ordered Ge<sub>1.5</sub>Si<sub>1.5</sub>N<sub>4</sub> (space group C2, No. 5), +1.2% uniaxial strain along [001] by GLLB-SC => calculated band gap 5.0 eV
AsLi<sub>6</sub>NbO<sub>8</sub> (space group P2, No. 3) by HSE06@PBE => calculated band gap 5.2 eV
monoclinic indium monoselenide by GW (G0W0@PBE) => calculated band gap 1.0 eV; vs experimental value: InSe (phase not stated): band gap 1.3 eV (298 K, direct, bulk)
Cu<sub>3</sub>In<sub>4</sub>Ni<sub>5</sub> (space group P3m1, No. 156), +2% uniaxial strain along [0001] by DFT (LDA) => calculated band gap 0.0 eV
rutile tin dioxide by HSE06@PBE => calculated band gap 2.7 eV; vs experimental value: band gap 3.6 eV (n-type)
HfNb<sub>3</sub>O<sub>8</sub> (space group Cm, No. 8) by revPBE => calculated band gap 0.0 eV
Y2InN3 (space group P-3m1), at 10 GPa by HSE06@PBE => calculated band gap 2.4 eV
Cd<sub>2</sub>CuGaS<sub>4</sub> (space group Cm, No. 8) by WC => calculated band gap 0.2 eV
Al<sub>2</sub>AuInP<sub>4</sub> (space group Pmm2, No. 25), -2.4% uniaxial strain along [010] by DFT-PBE => calculated band gap 0.0 eV
BaPbSe<sub>6</sub>V<sub>2</sub> (space group P-6m2, No. 187) by PW91 => calculated band gap 0.0 eV
chromium(II) bromide (space group C2/m, No. 12), at 1.5 GPa by PBEsol0 (remark: not the ground state) => calculated band gap 3.1 eV
Au<sub>3</sub>Li (space group I4/mmm, No. 139), +0.75% biaxial strain in the (001) plane by DFT-PBEsol => calculated band gap 0.0 eV
GaAlAsSb (space group R3m) by HSE06@PBE => calculated band gap 0.8 eV
rocksalt potassium fluoride by B3PW91 => calculated band gap 8.8 eV; vs experimental value: band gap 10.7 eV (rocksalt)
lutetium monoselenide (space group F-43m, No. 216) by DFT (r2SCAN) => calculated band gap 0.0 eV
Ag<sub>3</sub>In<sub>2</sub>Sn<sub>2</sub> (space group C2/m, No. 12), +0.75% shear strain between [100] and [010] by PBE+SOC => calculated band gap 0.0 eV